Simulation summary

According to HSE06, ZnCdSn₂S₂Cl₄ (space group C2/m, no. 12) has a calculated bandgap energy of 3.16 eV.

At the PBEsol level, the (11-20) surface of Hf3NbN4 (space group R-3m) (6.3 Å film) shows a surface energy of 2.86 J/m^2.

At the PBEsol level, the (100) Sc₂Zn surface (space group I4/mmm, no. 139) (thickness t = 4.9 Å) shows a surface energy of 1.45 J/m^2.

At the r²SCAN level, Hf substituting for Ta (3-fold site) in Ta3AlC2 (space group P63/mmc) (16.7% Hf) shows an a of 3.128 Å, a c-axis lattice parameter of 19.16 Å, an average of the 3 shortest interatomic distances from the doping site of 2.217 Å and a relative change in mean atomic volume of 2.427 %.

At the rVV10 level, La₃ScI₄Br₄ (space group Cm, no. 8) shows a ΔEf of -1.79 eV/atom.

At the mBEEF level, a film with its surfaces parallel to the (100) planes of Mg₂Zn₂Al (roughly 13 angstroms thick, using the ordered phase's crystallographic axes, outermost magnesium atoms replaced by calcium) shows a near-Fermi-level density of states (DOS, window half-width ≈ 0.2 eV) of 0.402 states/eV per atom.

According to LDA, the (110) Nb₂CrMn surface (space group Fm3̄m, no. 225) (thickness t = 8.6 Å) has an electron work function of 4.81 eV.

At the PBEsol level, Cs2SrMnBr6 (space group P-3m1) shows an elastic constant C44 of 3.27 GPa, a maximum spin magnetic moment on a single atom of 4.475 μB, a ν (Hill average) of 0.258, a polycrystalline P-wave velocity of 2.046 km s⁻¹, an isotropic aggregate VS of 1.169 km s⁻¹ and a θD^el of 116.4 K.